DFT results

wurtzite GaN in No. 186, defect pair of a vacancy on the gallium sublattice and a beryllium substitutional on gallium (VGa–BeGa), net magnetization 2 μB (q = -2), 1 μB (q = -3) / DD-r2SCAN (remark: the pair isn't bound at some charges; from an extrapolated curve; such barriers missed their lab check, and real ones can be far lower) / classical capture barrier from the configuration-coordinate curves (hole capture at charge -3) 1.89 eV
C_i point defect near the interface of a-HfO2 on a-InGaZn4O7, d = 0.4 Å into a-HfO2 (interface 2), coordination 3 O for charge +4 and 2 O + 1 Zn for charge +2 / HSE (remark: one site in one model; its depth differs with its charge) / net spin moment (charge state +4) 0.00 μB / length of the C atom's shortest bond, to O (charge state +4) 1.232 Å / intrinsic atomic orbital (IAO) charge of the C atom (charge state +4) 0.75 e